First-principles data

rhombohedral Au3Zn4 in R-3m, #166 was studied in r2SCAN, where its resistivity times mean free path along worst axis equals 15.6 ×10⁻¹⁶ Ω m².
Fe10GaAl5 in I422 was studied in r2SCAN, where its resistivity times mean free path along worst axis equals 25.0 ×10⁻¹⁶ Ω m² and its spin polarisation of current equals 54 %.
trigonal SrCaMg2Sn2 in P3m1, #156 was studied in r2SCAN, where its resistivity times mean free path along worst axis equals 175 ×10⁻¹⁶ Ω m².
Within r2SCAN, tetragonal ScTi2ZnN in P4/mmm, #123 is found to have a resistivity times mean free path along worst axis of 31.6 ×10⁻¹⁶ Ω m².
Within r2SCAN, monoclinic Sc3InSe in P21/m, #11 is found to have a resistivity times mean free path along worst axis of 72.5 ×10⁻¹⁶ Ω m².
hexagonal Laves phase CaMg2 was studied in r2SCAN, where its resistivity times mean free path along worst axis equals 17.8 ×10⁻¹⁶ Ω m².
Within r2SCAN, Ca2Ni4GeP3 in P-4m2 is found to have a resistivity times mean free path along worst axis of 15.1 ×10⁻¹⁶ Ω m².
Within r2SCAN, tetragonal HfZrIn in I4mm, #107 is found to have a resistivity times mean free path along worst axis of 119 ×10⁻¹⁶ Ω m².
Within r2SCAN, tetragonal In4Sn5Bi in P4/mmm, #123 is found to have a resistivity times mean free path along worst axis of 12.9 ×10⁻¹⁶ Ω m².
orthorhombic Sc6CuGa5 in Cmmm, #65 was studied in r2SCAN, where its resistivity times mean free path along worst axis equals 24.5 ×10⁻¹⁶ Ω m².
orthorhombic Sc8Ru2Ga in Imm2, #44 was studied in r2SCAN, where its resistivity times mean free path along worst axis equals 74.3 ×10⁻¹⁶ Ω m².
rhombohedral Ca2Pd3Cu in R-3m, #166 was studied in r2SCAN, where its resistivity times mean free path along worst axis equals 17.8 ×10⁻¹⁶ Ω m².